Calculated properties

crystal, space group, system, functional, remark, result
tetragonal SrTiO3, I4/mcm, "Ag on Ti's site, net spin 1 μB at charge -2 and 0 μB at charge -3", HISS, depends on the cell's size; may include a distortion of the host itself; such values missed their lab check, "relaxation energy (charge -2, from the geometry of charge -3) 1.18 eV; Huang Rhys factor (charge -2, from the geometry of charge -3) 44; effective phonon energy (charge -2, along the -2/-3 configuration coordinate) 21 meV; relaxation energy (charge -3, from the geometry of charge -2) 1.13 eV; Huang Rhys factor (charge -3, from the geometry of charge -2) 43; effective phonon energy (charge -3, along the -2/-3 configuration coordinate) 21 meV"
Zr at the fcc Cu Σ7 (321)[-111] symmetric tilt GB, -, one solute atom per 0.96 nm², GGA-PBEsol, only its sign in r2SCAN was checked against measurements, Rice-Wang change in the work of separation per solute atom (negative if embrittling) (solute left where the cleavage finds it) 0.84 eV
niobium arsenide (NbAs), I41md, "suspended (112)-oriented film, 1.81 nm in thickness,, 16 atomic layers, unlike faces with the top one Nb-terminated", r²SCAN, "not checked against measurements; magnetic here, unlike the bulk, perhaps spuriously; the density wasn't fully converged", excess energy over the bulk crystal (0 K) 0.225 eV/atom; excess energy per nominal surface area (0 K) 1.84 J/m²
hexagonal BN, -, "carbon atom occupying a nitrogen lattice site complexed with a carbon atom occupying a nitrogen lattice site, at the measured lattice, charge -1, spin 1/2, about C2v symmetry, nucleus: N with 3 B at 1.43 to 1.46 Å, 2.53 Å from the atom with the most spin, mean of 2 alike", HSE, -, principal ¹⁴N hyperfine value (smallest in size) -0.22 MHz; principal ¹⁴N hyperfine value (middle in size) -0.57 MHz; principal ¹⁴N hyperfine value (largest in size) 2.99 MHz; core-polarization part of the isotropic ¹⁴N hyperfine coupling -1.17 MHz
amorphous indium gallium zinc oxide with an atomic ratio of In:Ga:Zn = 1:4:1, -, "Ga atom (bonded to 4 O; 3.53 Å from the defect) at an O vacancy holding one H (charge -1; as H on metal; the missing O was bonded to 1 In and 2 Ga; nearest metals Ga at 1.8 Å, Ga at 2.0 Å, In at 2.5 Å, Zn at 3.3 Å and Ga at 3.4 Å)", LAK on r²SCAN geometries, "such values missed their lab check; a learned potential made the glass; it may ionize in a larger cell; metals trap two of the electrons, and in HSE06 such forms are almost never as stable as charge +1", quadrupole coupling C_Q of ⁷¹Ga -21.1 MHz
a-SiO2 on a-InGaZnO4, -, "O vacancy with added N (charge +1; 0.3 Å into the amorphous InGaZnO4 from the interface; nearest its centre are N at 0.0 Å, O at 1.5 Å and Si at 1.8 Å) in a stack", PBEsol on HSE06 geometries, atoms' shifts narrowly missed their lab check; one small model of the interface; includes a wider rearrangement of the stack, "initial-state O 1s binding-energy shift caused by the defect (one atom 2.8 Å from the defect's centre, the 3rd highest in value of 3 sorts there) 0.20 eV; initial-state O 1s binding-energy shift caused by the defect (one atom 2.8 Å from the defect's centre, the 2nd highest in value of 3 sorts there) 0.34 eV; initial-state O 1s binding-energy shift caused by the defect (one atom 2.8 Å from the defect's centre, the highest in value of 3 sorts there) 0.45 eV; initial-state O 1s binding-energy shift caused by the defect (one atom 2.9 Å from the defect's centre) -0.07 eV; initial-state O 1s binding-energy shift caused by the defect (mean over 2 atoms 3.1 Å from the defect's centre) 0.24 eV; initial-state In 3d binding-energy shift caused by the defect (one atom 3.3 Å from the defect's centre) 0.43 eV"
gaseous Ta(O)Me2, -, name: dimethyloxotantalum, G0W0@ωB97X-D3(BJ)//ωB97X-D3(BJ), not checked against measurements, "binding energy of occupied level 1 (counted from the highest, with levels of like energy grouped) 7.8 eV; binding energy of occupied level 2 (counted from the highest, with levels of like energy grouped) 10.2 eV; binding energy of occupied level 3 (counted from the highest, with levels of like energy grouped) 11.1 eV; binding energy of occupied level 4 (counted from the highest, with levels of like energy grouped) 11.8 eV; binding energy of occupied level 5 (counted from the highest, with levels of like energy grouped) 11.9 eV; binding energy of occupied level 6 (counted from the highest, with levels of like energy grouped) 14.2 eV"
CO2(ads) → CO(ads) + O(ads) on Al-terminated RuAl(100) at a CO precoverage of 11.2 nm⁻², -, 1.07 nm² cell, rev-vdW-DF2, "this method missed its lab check on clean surfaces' barriers; the layer rearranges into a higher form than its reference, and a lower one may exist; it binds differently on the clean surface", "energy of the transition state less that on the clean surface, both relative to the gas 1.55 eV"